Computed values

A defect pair of an interstitial hydrogen atom and the oxygen self-interstitial in monoclinic HfO2 (#14) (most stable geometry for each charge state) was studied in HSE06 (remark: not checked against measurements), where its lowest principal value of the elastic dipole (positive if it expands the crystal) (charge +1, Fermi level at the valence band top) equals 1.7 eV, its middle principal value of the elastic dipole (positive if it expands the crystal) (charge +1, Fermi level at the valence band top) equals 5.5 eV and its highest principal value of the elastic dipole (positive if it expands the crystal) (charge +1, Fermi level at the valence band top) equals 9.4 eV. Within HSE06, a defect pair of a boron substitutional on carbon and a boron substitutional on silicon in 4H-SiC (#186) (most stable geometry for each charge state) (remark: the pair may not be bound; not checked against measurements) is found to have a lowest principal value of the elastic dipole (positive if it expands the crystal) (charge -2, Fermi level at the valence band top) of -4.2 eV, a middle principal value of the elastic dipole (positive if it expands the crystal) (charge -2, Fermi level at the valence band top) of -3.6 eV and a highest principal value of the elastic dipole (positive if it expands the crystal) (charge -2, Fermi level at the valence band top) of 4.2 eV.